DFT-PBE predicts that Ni3Sm2Zn (R-3m, rhombohedral) (remark: 4f levels left out) has a computed E_g of 0.0 eV.
DFT-r2SCAN predicts that OsPTi (P-62m, hexagonal) has a computed E_g of 0.0 eV. When it is measured, the band gap is 0 eV (C22 (Fe2P type), a metal, no gap).
DFT-r2SCAN predicts that IrMnNa2O6 (P21/c, monoclinic) has a computed E_g of 0.0 eV.
DFT-HSE06 predicts that AgI6ScTl2 (Fm-3m, cubic) has a computed E_g of 3.1 eV.
DFT-PBE predicts that V2NiP (I-42m) has a computed E_g of 0.0 eV.
DFT-HSE06 predicts that Cu3S2Se2Ta (Cmm2, orthorhombic) has a computed E_g of 2.6 eV.
DFT-HSE06 predicts that TlTeBrF6 (R3m) has a computed E_g of 3.1 eV.
r²SCAN+D4 gives Sb4TeSe2 (R-3m) a computed E_g of 0.0 eV.
DD-RSH-CAM with spin-orbit coupling gives germanium dichloride (Pnma, orthorhombic) a computed E_g of 4.7 eV.
DFT-r2SCAN predicts that Cd3CuRbS4 (I-4m2, tetragonal) has a computed E_g of 0.8 eV.
DFT-r2SCAN gives Ge2NaSrZn2 (P-3m1, trigonal) a computed E_g of 0.0 eV.
DFT-HSE06 predicts that Cd3Cs2Te4 (P42/nnm, tetragonal) has a computed E_g of 2.1 eV. In the lab, Cd3Cs2Te4 (phase not stated) shows a band gap of 2.5 eV.
DFT-HSE06 predicts that zinc iodide (P63mc, hexagonal) has a computed E_g of 1.9 eV. Experimentally, ZnI2 (I41/acd) has a band gap of 4.75 eV.
DFT-r2SCAN predicts that BaLaO6V2 (P4/mmm, tetragonal) has a computed E_g of 0.0 eV.
r²SCAN+rVV10 predicts that AgBr3FK2 (Amm2, orthorhombic) has a computed E_g of 0.2 eV.
an optimally tuned hybrid with spin-orbit coupling gives zinc telluride (P6422, hexagonal) a computed E_g of 1.4 eV. As measured, ZnTe (sphalerite, F-43m) has a band gap of 2.25 eV (at Γ).
DFT-r2SCAN predicts that WMoF6 (Fm-3m) has a computed E_g of 2.0 eV.
r²SCANh gives FeO4Os (I41md, tetragonal) a computed E_g of 1.1 eV.
DFT-r2SCAN predicts that Ag2Li3 (Immm, orthorhombic) (no spin) has a computed E_g of 0.0 eV.
DFT-r2SCAN gives Lu12Ni2SiSn2 (I4/mmm, tetragonal) (no spin) a computed E_g of 0.0 eV.
DFT-PBE predicts that B20 chromium monogermanide (P213, cubic) has a computed E_g of 0.0 eV.
DFT-r2SCAN predicts that ThMgCo4 (P63mc) has a computed E_g of 0.0 eV.
DFT-HSE06 predicts that Cl6Cu2Pt (R-3, rhombohedral) has a computed E_g of 2.0 eV.
GW (G₀W₀@r²SCAN) predicts that F2Hg4Se (Fmm2, orthorhombic) (start: r²SCAN) has a computed E_g of 1.9 eV.